First-principles data

PBE predicts that ordered Ta0.125Nb0.875N [#42] (remark: doubtful: it includes the strain energy of another functional's geometry) has a formation energy of -1.16 eV/atom.